Computed values

* MoWIr6Ge8 (space group R3): r²SCAN mass density 13.51 g/cc, average nearest-neighbour interatomic distance 2.439 Å, lattice parameter a 7.024 Å, unit-cell parameter c 17.38 Å, average distance from the Ir site to its 13 nearest neighbors 2.861 Å